Simulation summary

When a two-dimensional crystal of In$_2$SbAsSe$_3$Te$_3$ (lattice fixed to that of Ga$_2$SbAsSe$_3$Te$_3$) is calculated with LDA, the calculated VBM–CBM gap is 0.4 eV.
We ran LDA on NdZn$_2$Si$_2$ (I4/mmm) (external pressure of 8 GPa) and found that its electronic density of states near the Fermi level (within about 0.2 eV) is 2.427 states/eV per atom, its spin polarisation of the electronic states near the Fermi level is 82.06 % and its largest atomic spin magnetic moment is 3.238 Bohr magnetons.
We ran r2SCAN on NbRuIrCo (Pmmm) and found that its E$_f$ is -0.3 eV per atom.
We ran rev-vdW-DF2 on ordered GeS$_{0.125}$Se$_{0.875}$ (Pm) (under uniaxial strain of -2.4% in the [010] direction) and found that its strain energy per atom is 2.303 meV per atom and its uniaxial stress σ (positive in tension) is -1.296 GPa.